gaseous HfCp(OH), name: (cyclopentadienyl)(hydroxo)hafnium
functional: ωB97M-V//ωB97X-D3(BJ)
remark: spin-contaminated
Hf 6s character of the orbital vacated on vertical ionization: 53 %
Hf 5d character of the orbital vacated on vertical ionization: 42 %
root-mean-square radius of the orbital emptied on vertical ionisation: 1.8 Å

gaseous Hf(SH)2, name: bis(sulfanyl)hafnium
functional: ωB97M-V//ωB97X-D3(BJ)
Hf 6s character of the orbital vacated on vertical ionization: 49 %
Hf 5d character of the orbital vacated on vertical ionization: 42 %
hole-orbital weight outside the occupied free-atom shells (vertical ionization): 5 %
root-mean-square radius of the orbital emptied on vertical ionisation: 1.8 Å

gaseous HfF(NMe2), name: (dimethylamido)fluorohafnium
functional: ωB97M-V//ωB97X-D3(BJ)
Hf 6s character of the orbital vacated on vertical ionization: 66 %
Hf 5d character of the orbital vacated on vertical ionization: 25 %
hole-orbital weight outside the occupied free-atom shells (vertical ionization): 6 %
root-mean-square radius of the orbital emptied on vertical ionisation: 1.9 Å

gaseous HfI(NMe2), name: (dimethylamido)iodohafnium
functional: ωB97M-V//ωB97X-D3(BJ)
Hf 6s character of the orbital vacated on vertical ionization: 54 %
Hf 5d character of the orbital vacated on vertical ionization: 37 %
hole-orbital weight outside the occupied free-atom shells (vertical ionization): 5 %
root-mean-square radius of the orbital emptied on vertical ionisation: 1.9 Å